Si₂Cl₆* → SiCl₂SiCl₃* + Cl* on Ni/Si-terminated NiSi(111) with 2.6 preadsorbed PF₃ per nm² (1.16 nm² cell) was studied in rev-vdW-DF2 (remark: the saddle is mainly another motion than the bond's breaking), where its transition-state Si–Cl bond length for the bond being broken equals 2.11 Å, its magnitude of the imaginary frequency at the transition state in the rigid-slab approximation equals 89 cm-1, its net charge on the adsorbate at the saddle point (Bader partitioning) equals -0.15 e and its zero-point energy contribution to the forward activation barrier equals -0.01 eV.